* Mn₃Nb₆O₁₁(10-10) surface (P-3m1), terminated by a half layer of O, with MnO beneath, from the bulk band edges: r2SCAN+U ionization energy 4.06 eV
* marcasite FeTe₂(100) surface (Pnnm), Te-terminated, with Fe beneath, from the bulk band edges: r2SCAN ionization energy 4.89 eV
* SrHfV₂O₈(101) surface (C2/m), terminated by 2 O, with 2 O and V beneath, from the bulk band edges: r2SCAN ionization energy 7.74 eV
* AgGaTeS(010) surface (Cc), Ag-terminated, with Te beneath, from the bulk band edges: HSE06 ionization energy 5.75 eV